Task: estimate the r²SCAN result for Ba3RuP3 (space group P1).
Answer: density 5.17 g/cm³, energy above competing phases 73 meV/atom, cohesive energy 4.35 eV/atom and states at Fermi level 0.21 per eV per atom

Q: What does PBEsol give for tetragonal NiV2H6 (space group I4/mmm, No. 139)?
A: The formation energy is -0.17 eV per atom.